We ran PW6B95-D3(BJ)//ωB97X-D3(BJ) on the gas-phase addition WO2Cl2 + GeH4 → W(GeH3O)(OH)Cl2 (remark: not checked against measurements; strong spin-orbit coupling is left out) and found that its enthalpy change of the reaction at 298 K is 74.2 kJ mol⁻¹.
When a Zn atom (bonded to 4 O; 3.09 Å from the defect) at an O vacancy (charge 0; the missing O was bonded to 1 In and 2 Ga; nearest metals Ga at 1.6 Å, Ga at 1.6 Å, In at 2.9 Å, Ga at 3.1 Å and Zn at 3.1 Å) in amorphous In-Ga-Zn oxide (In:Ga:Zn = 1:2:1) is calculated with LAK on r2SCAN geometries (remark: such values missed their lab check; a learned potential made the glass), the ⁶⁷Zn NMR quadrupolar coupling parameter C_Q is -29.1 MHz.
When an O atom (bonded to 3 In and 1 Zn; 2.59 Å from the defect) at interstitial H (charge +1; as a hydroxyl; nearest metals In at 2.5 Å, In at 2.6 Å, In at 2.7 Å, In at 2.8 Å and In at 3.2 Å) in amorphous oxide of In and Zn in the atomic ratio 5:1 is calculated with r2SCAN (remark: such values missed their lab check; a learned potential made the glass), the ¹⁷O quadrupole coupling constant (C_Q) is -2.10 MHz and the η_Q is 0.75.
We ran DD-r2SCAN on C replacing Si adjacent to C replacing Si in β-silicon nitride (total magnetic moment 0 μB for q = 0 and 1 μB for q = -1, metastable configuration at q = 0) (remark: one charge is never the lowest (negative U); the pair isn't bound at some charges) and found that its acceptor level (−/0) above E_v is 3.36 eV and its acceptor level (−/0) below E_c is 3.59 eV.
When Sc replacing Ga adjacent to Li replacing Ga in wurtzite gallium nitride (net magnetization 1 μB (q = -1), 0 μB (q = -2)) is calculated with DD-r2SCAN (remark: such values missed their lab check), the E_em for electron capture at q = -1 (vertical, if radiative) is 1.47 eV, the E_abs for electron photoemission to the conduction band from q = -2 (vertical) is 2.91 eV, the vertical emission energy for recombination of a valence band hole with the defect in charge state -2 is 0.78 eV and the vertical photoionisation energy for hole release from charge state -1 is 2.22 eV.
We ran r2SCAN on an O atom (bonded to 2 Ga; to 3 Ga without the defect; 1.86 Å from the defect) at interstitial H (charge -1; as a hydroxyl; nearest metals Ga at 2.5 Å, Ga at 2.5 Å, Ga at 2.8 Å, Ga at 2.9 Å and Ga at 3.1 Å) in Ga2O3 in the amorphous phase (remark: not checked against measurements; a learned potential made the glass; metals trap two of the electrons; without the cell's charged background, about 0.2 eV higher per unit of positive charge; with the core hole its sign may differ) and found that its initial-state contribution to the O 1s binding energy shift from the average over O atoms in the defect-free film is -0.80 eV and its defect-induced initial-state shift in the O 1s binding energy of the same atom is -1.17 eV.
When Rh migration by the vacancy mechanism in HfN (Fm-3m) (on N's site, paired with a vacancy of N) is calculated with PBEsol on r2SCAN geometries (remark: the same calculation in r2SCAN missed its lab check), the activation energy for diffusion with a frozen-in vacancy concentration is 3.30 eV.
When the O self-interstitial adjacent to Zr replacing La in hexagonal lanthanum oxide (charge +2, spin 1/2, about C1 symmetry, nucleus: La with 7 O at 2.34 to 2.74 Å, 4.76 Å from the atom with the most spin) is calculated with r2SCAN on HSE06 geometries, the Voronoi atomic spin population ρ is 0.003 electrons.
When a surface Hf atom (bonded to 6 O, and to Br of the adsorbate; 1.8 Å below the adsorbate-free surface's top heavy atom) beside the adsorbed product of the step O-HfBr3* + H2O → O-HfBr2(OH)* + HBr (earlier: HfBr4 binds at O-H and loses Br as HBr) on hydroxylated monoclinic HfO2(-111) surface (2.3 terminal OH/nm², 2.3 bridging OH/nm²) (adsorbed at an areal density of 0.76/nm²) is calculated with HSE06 ΔSCF on r2SCAN+rVV10 geometries (remark: its lab check passed, but had no case like this; its calibration, in a metal, may not carry over; the product may have lower forms; less sure for a transition metal in a compound), the Hf 4f7/2 binding energy (referenced to the vacuum level of the adsorbate-free surface, calibrated to one measured line) is 21.45 eV.
We ran HSE06 on r2SCAN geometries on an O atom (of a hydroxyl; neighbours Ga at 1.83 Å (which has 4 O), In at 2.19 Å (6 O); H at 0.974 Å; 0.97 Å from the defect) at interstitial H (charge -1; as a hydroxyl; nearest metals Ga at 2.5 Å, In at 2.7 Å, Ga at 2.8 Å, Ga at 3.0 Å and In at 3.1 Å) in amorphous oxide of In and Ga in the atomic ratio 1:2 (remark: such values missed their lab check; a learned potential made the glass; metals trap two of the electrons, and in HSE06 such forms are almost never as stable as charge +1; the sign means little, as η is near 1) and found that its ¹⁷O quadrupole coupling constant (C_Q) is -6.79 MHz and its η_Q is 0.94.
We ran r2SCAN ΔSCF on an O atom (bonded to 4 Hf at 2.04 to 2.56 Å; 3.2 Å from the defect's centre; 4.5 Å into the amorphous HfO2 from the electrode's outer plane) at F on O's site (1.8 Å into the amorphous HfO2 from the electrode's outer plane) in a stack of amorphous HfO2 between Ti3AlC(001) electrodes (remark: atoms' shifts narrowly missed their lab check; one small model of the interface; the stack's own moments are left out; the oxide's binding energies are probably too high) and found that its O 1s BE (vs. E_F, calibrated to one measured line) is 531.21 eV.
We ran RPBE//rev-vdW-DF2 on the formation of AlH2* and N(CH3)3* from AlH2(N(CH3)3)* on the NiAl(100) surface terminated by Al atoms (remark: only an estimate, as no saddle converged) and found that its energy barrier for the surface reaction from the adsorbed initial state is 0.85 eV.